r2SCAN gives AlLaO4Sr (space group C2/m, monoclinic) a density of 5.92 g/cm³, an energy above competing phases of -14 meV/atom and a cohesive energy of 6.40 eV/atom. Experiment gives AlLaO4Sr (tetragonal, I4/mmm) a density of 5.93 g/cm³.